## the reactant complex of the gas-phase protolysis ZrF4 + (CH3)3CNH2 → Zr((CH3)3CNH)F3 + HF, singlet
ωB97M-V//ωB97X-D3(BJ) results
remark: not checked against measurements
ΔH_298 with respect to the isolated reactants: -105.4 kJ mol⁻¹

## monolayer Ga₂S₂Se in the α-In₂Se₃ structure with atomic sequence S–Ga–Se–Ga–S from bottom to top, relaxed from a polar starting structure with the fourfold-coordinated metal at the bottom and the sixfold-coordinated one on top
DFT-PBEsol results
remark: not checked against measurements
lattice parameter: 3.635 angstrom
vertical centre-to-centre distance between the highest and lowest atoms: 6.11 angstrom
z of the middle anion minus the mean metal z: 0.352 angstrom
perpendicular 2D polarization P⊥ (positive from bottom to top): -11.68 pC/m
voltage of the top-side vacuum with respect to the bottom-side vacuum: -1.319 V

## missing O atom near the interface of amorphous Al₂O₃ with amorphous SiO₂, distance from interface 1 into the amorphous Al₂O₃: 5.2 Å
DFT-r2SCAN results
remark: one site in one model; one charge is only metastable; the glass itself may hold the carrier; includes a wider rearrangement of the stack; the carrier is trapped on other atoms nearby; the same calculation in HSE06 missed its lab check
thermodynamic charge-state transition energy (0/-1) measured from the valence band top of amorphous Al₂O₃: 4.61 eV

## NiSi [Pnma, #62], freestanding 1.28 nm (100) film, 20 atomic layers, Si termination top and bottom, bulk-truncated d12(Si–Ni) = 0.87 Å, ordered N adatoms (5.4 nm⁻²) on the top face only
PBEsol on rescaled r2SCAN geometries results
remark: this method missed its lab check on elements' work functions; partly reconstructed from the ideal cut
electron work function W, mean of the top and bottom sides: 5.06 eV

## complexation of aqueous [NbO(OH)₃(H₂O)₂] by C₂H₄O₂ to form [NbO(C₂H₃O₂)(OH)₂(H₂O)₂] with loss of H₂O, ligand, in any protonation state: acetate
ωB97M-V/SMD//B3LYP-D4 with no outer waters results
remark: not checked against measurements, and ωB97M-V/SMD's mean absolute error on binding constants is 9.3 log units
log Keq at 25 °C: 2.0
standard molar Gibbs energy of reaction at 25 °C: -11.6 kJ mol⁻¹

## amorphous Ga-Zn oxide (Ga:Zn = 2:1), Ga atom (bonded to 4 O; 3.44 Å from the defect) at an O vacancy with one H 3.6 Å away (charge -1; as H on metal; the missing O was bonded to 2 Ga and 1 Zn; the metals nearest to the vacant site are Ga at 1.5 Å, Ga at 1.6 Å, Zn at 2.1 Å, Ga at 3.2 Å and Ga at 3.2 Å)
HSE06 on r2SCAN geometries results
remark: such values missed their lab check; a learned potential made the glass; metals trap two of the electrons; includes a lasting rearrangement of the glass
⁷¹Ga QCC (C_Q): -18.6 MHz

## SiC [P63mc], wurtzite structure, in tension along [2-1-10], other stresses relaxed
HSE06 on r2SCAN geometries results
remark: on a coarse k-mesh that may miss the band edges
bandgap at the r2SCAN peak stress: 0.00 eV

## Ru₂Al₃ [I4/mmm, #139], Cu impurity, element-rich limits at μi = μi(pure element) or where a vacancy formation energy reaches zero, other compounds neglected
RPBE on r2SCAN geometries results
remark: the same calculation in r2SCAN missed its lab check; this route is in doubt
Ru-rich equilibrium activation enthalpy of diffusion via V_Ru, with its most stable site as the zero of energy: 5.69 eV
Q (V_Al mechanism, equilibrium, Ru-rich, from the most stable site): 2.55 eV
Q (V_Ru mechanism, equilibrium, Al-rich, from the most stable site): 3.39 eV
Al-rich equilibrium activation enthalpy of diffusion via V_Al, with its most stable site as the zero of energy: 5.87 eV